DFT results

Within r²SCAN, the Σ65 (810)[001] symmetric tilt grain boundary in fcc Ir is found to have a r_max of interstitial sites (site centre to nearest nucleus) of 2.39 Å. Within rev-vdW-DF2//r2SCAN+rVV10, the removal of one surface atom as InCl3(g) on Cl-substituted a-InGaZnO4 (initially bare, 3.4 O nm⁻² replaced, 2 Cl for each) (1.16 nm² surface cell) (remark: not checked against measurements; a rebuilt layer, which a real surface needn't reach; an upper bound; one patch of a glass that a learned potential made) is found to have a removal energy at the easiest site found, with any ligands taken from the surface of 3.75 eV. Within HSE, wurtzite-structure GaN with 25% of its cation sites occupied by Lu (cell and ions relaxed to zero stress, single Ga36Lu12N48 SQS cell) (remark: this method missed its lab check) is found to have a calculated band gap E_g (counting any defect levels) of 3.16 eV. Within LAK on r2SCAN geometries, an In atom (neighbours O at 2.05, 2.06, 2.16, 2.25 and 2.42 Å; nearest metal Ga at 3.04 Å; 2.44 Å from the defect) at an O vacancy (charge +1; the missing O was bonded to 3 In; nearest metals In at 2.0 Å, In at 2.0 Å, In at 2.4 Å, Ga at 3.2 Å and In at 3.5 Å) in amorphous indium-gallium oxide (1:1 In:Ga) (remark: a learned potential made the glass; this form is never the stable one in HSE06) is found to have an integrated s spin density within the atom's PAW sphere of 0.006 electrons, a p-orbital spin population in the atom's PAW sphere of 0.000 electrons and a d-orbital spin population in the atom's PAW sphere of 0.001 electrons. Within optB88-vdW//rev-vdW-DF2, adsorbed CH3 on silicon-terminated MoSi2(10-11) (hexagonal polymorph) (remark: the same calculation in rev-vdW-DF2 missed its lab check on binding energies) is found to have an adsorption free energy in the harmonic approximation at 200 °C and 10 Pa of -1.19 eV, an adsorption free energy in the harmonic approximation at 300 °C and 10 Pa of -0.95 eV and an adsorption free energy in the harmonic approximation at 400 °C and 10 Pa of -0.72 eV. Within HSE06 (relaxed in HSE06), V_O defect in amorphous Ga2O3 (180-atom model no. 4) (remark: a learned potential made the glass; not checked against measurements; the RPA puts such levels lower in energy; corrected for the glass's own relaxation) is found to have an energy separation E_C − E_T for the +2/0 transition between the lowest-energy sites of the two charge states of 0.33 eV. the reaction CH3N(CH2)CH2CN(CH3)CH3* → CH3N(CH)CH2CN(CH3)CH3* + H* on Ni(111) was studied in r2SCAN+rVV10//rev-vdW-DF2 (remark: the same calculation in rev-vdW-DF2 missed its lab check), where its barrier height from the adsorbed reactant to the transition state equals 0.52 eV. the reaction C2H4* → CH2CH* + H* on Al/Co-terminated CoAl(110) was studied in rev-vdW-DF2, where its C-H separation at the saddle point for the dissociating bond equals 1.70 Å, its imaginary frequency of the transition state (magnitude, rigid slab) equals 691 cm⁻¹, its Bader charge on the adsorbate in the transition state (net) equals -0.79 e and its ZPE correction to the forward barrier equals -0.13 eV. Within PBE0-D3(BJ)/SMD//B3LYP-D4, HF2⁻-induced rupture of the Si–H bond of Si(OH)2F-H in aqueous media (associative attack at 1 molar etchant, with 3 more water molecules included explicitly) (remark: this method missed its lab check; the change with temperature is unreliable) is found to have a log10 of the pseudo-first-order Eyring rate constant per bond in s⁻¹ at 80 °C and 1 mol/L etchant of 3.7. Within one-shot HSE06 on r2SCAN+rVV10 orbitals and geometries, a free-standing HfO2 slab (parent phase: polar orthorhombic Pca21, orientation: (110), cation layers: 12) (polar axis along c, clean surfaces) (remark: this method missed its lab check; the k-mesh can miss a band edge) is found to have an ionisation potential from the bulk valence band maximum averaged over the two faces of 7.01 eV. A substitutional Pt dopant neighboring a substitutional Sn dopant (PtSi–SnSi) in diamond cubic Si (spin magnetic moments of 1 and 0 μB in charge states +1 and 0, respectively) was studied in r²SCAN (remark: the spin is unsure; such values missed their lab check), where its luminescence band width at 0 K for capture of an electron by the defect with charge +1 equals 0.10 eV. Within HSE, orthorhombic RuB2 (at the r2SCAN equilibrium geometry, lattice constants ordered a < c < b) is found to have a product of bulk resistivity and electron mean free path for current along a, with constant mean free path of 37.4 ×10⁻¹⁶ Ω m², a ρ₀λ product along b (constant mean free path approximation) of 14.2 ×10⁻¹⁶ Ω m², a c-axis ρ₀λ figure of merit in the constant-mean-free-path approximation of 29.0 ×10⁻¹⁶ Ω m² and a ρ·λ (constant-MFP model, with ρ taken as 3/Tr σ) of 22.8 ×10⁻¹⁶ Ω m². Within HSE06 on r2SCAN geometries, an O atom (bonded to 3 In and 1 Ga at 1.87 to 2.51 Å) in amorphous indium-gallium oxide (3:1 In:Ga) (defect-free quenched configuration #1) (remark: such values missed their lab check; a learned potential made the glass) is found to have a ¹⁷O quadrupolar coupling constant C_Q of -3.34 MHz. Within ωB97X-D3(BJ), gaseous AgF2⁻ (singlet, anion of: silver difluoride) is found to have a harmonic wavenumber of normal mode 1 of 4 in order of increasing frequency of 128 cm⁻¹, a harmonic wavenumber of normal mode 2 of 4 in order of increasing frequency of 130 cm⁻¹, a harmonic wavenumber of normal mode 3 of 4 in order of increasing frequency of 389 cm⁻¹ and a harmonic wavenumber of normal mode 4 of 4 in order of increasing frequency of 468 cm⁻¹. Within HSE, interstitial H in a stack of amorphous HfO2 between Ti3AlC(001) electrodes (4.0 Å inside the electrode from interface 1, 7.2×10¹³ per cm²) (remark: one site in one model; run without spin; not checked against measurements) is found to have a formation energy at the metal gate Fermi level, chemical potential from H2 molecules of -0.04 eV. a two-quintuple-layer α-In2Se3 slab (tetrahedral sides away from the van der Waals gap) during interlayer slip from AbBcA-BaCcB to AbBcA-CbAaC (under 1 GPa of vertical compressive stress, atomic planes lettered upward, capitals mark anions) was studied in rev-vdW-DF2 (remark: the same calculation in r2SCAN+rVV10 missed its lab check; a layer's own planes slip at some shifts, so it may keep its form only by symmetry; sensitive to the choice of valence shells), where its width of a shear domain wall in the Frenkel–Kontorova model equals 2.61 nm. Within HSE, Zr substituting for Si neighboring H at an interstitial site (Zr_Si–H_i) in α-quartz SiO2 in No. 154 (charge 0, spin 1/2, about C1 symmetry, nucleus: Zr with 4 O at 1.93 to 2.19 Å, part of the defect and with the most spin) (remark: hardly checked against measurements for such a metal; this charge is never the stable one; the orbital term is left out, and may be large; the isotropic part lacks core polarization) is found to have a ⁹¹Zr dipolar hyperfine term T (A∥ = a_iso + 2T) of -12.4 MHz. Within r2SCAN+rVV10//rev-vdW-DF2, the reaction MoH2Cp2* → MoH2(cyclo[CCHCHCHCH])(Cp)* + H* on Mo(110) precovered with 11.4 NH per nm² (surface cell area 1.75 nm²) (remark: the same calculation in rev-vdW-DF2 missed its lab check on clean surfaces' barriers; the layer rearranges into a higher form than its reference, and a lower one may exist; the barrier may be too low, as DFT didn't follow the whole path) is found to have an energy of the activated complex relative to the reactant in the gas phase of 0.57 eV. Within optB88-vdW//rev-vdW-DF2, the reaction Al(CH3CH(CH2)CH3)Cl2* → Al(CH3CH(CH2)CH3)Cl* + Cl* on Al/Rh-terminated RhAl(110) (remark: this method puts whole depositions too far uphill) is found to have a ΔE_r (each adsorbed species calculated separately) of 0.04 eV. Within ωB97X-D3(BJ), gaseous Nb(NtBu)Br3 (name: tribromo(tert-butylimido)niobium) is found to have a Nb partial atomic charge (Hirshfeld) of 0.64 e, a net Hirshfeld charge on the t-butylimido ligand of -0.11 e and a Hirshfeld charge on each Br atom of -0.18 e. Within harmonic transition-state theory on r2SCAN+rVV10//rev-vdW-DF2, Al(C2H5)I2(a) → Al(C2H5)I(a) + I(a) on Al3Sc(111)-Al/Sc (remark: the same calculation in rev-vdW-DF2 missed its lab check on barriers) is found to have a log10(k_1/s⁻¹), forward step, T = 200 °C of 10.8, a log10(k_1/s⁻¹), forward step, T = 300 °C of 11.2, a log10(k_1/s⁻¹), forward step, T = 400 °C of 11.4, a log10 of the site-normalized backward rate constant in s⁻¹ at unit coverages, 300 °C of 10.0 and a log10 γ at 300 °C, γ = reaction probability per gas-surface collision of 0.0. Within GGA-PBEsol, the Σ7 (321)[-111] symmetric tilt grain boundary in bcc W (extension normal to the interface at 0 K, in-plane cell vectors frozen, 60-site bicrystal, minimum width 5.5 Å, interfaces 13 Å apart, 520 eV kinetic energy cutoff, strain relative to the solute-free bicrystal length, tensile stress positive) (remark: not fully relaxed) is found to have a tensile stress at 12% strain of 16.9 GPa. Within r2SCAN+rVV10, the reaction O-H* + Ru(EtCp)2 → O-Ru(EtCp)* + EtCpH (Ru(EtCp)2 = bis(ethylcyclopentadienyl)ruthenium) at a full inhibitor layer of butylphosphonic acid (bound by BuPO3H2 + OH* → PC4H10O3* + H2O; 1.4 per nm²) on amorphous WO3 with 4.1 OH per nm² (a model of tungsten's native oxide) (1.46 nm² cell) (remark: not checked against measurements; from a constrained structure, not a true saddle; its electronic state is in doubt; one patch of a glass that a learned potential made) is found to have an activation energy from the adsorbed state of 1.16 eV. A Ga atom (bonded to 4 O; to 5 O without the defect; 3.70 Å from the defect) at interstitial H (charge -1; as H on metal; nearest metals In at 1.8 Å, Ga at 2.1 Å, Ga at 3.1 Å, Ga at 3.4 Å and Ga at 3.7 Å) in amorphous indium-gallium oxide (1:2 In:Ga) was studied in r²SCAN (remark: not checked against measurements; a learned potential made the glass; usually not the lowest form at this charge; without the cell's charged background, about 0.2 eV higher per unit of positive charge; with the core hole its sign may differ), where its initial-state contribution to the Ga 1s binding energy shift from the average over Ga atoms in the defect-free film equals -0.16 eV and its Ga 1s BE shift (initial state only, same atom, defective minus pristine) equals -0.02 eV.